At the r2SCAN level, Hf2Pt2InSb (I-42d) shows a calculated least direct gap with spin-orbit coupling of 0.92 eV. At the r²SCAN+rVV10 level, Br2 Na5 S4 Sb1 (Amm2) shows a calculated least direct gap with spin-orbit coupling of 2.73 eV.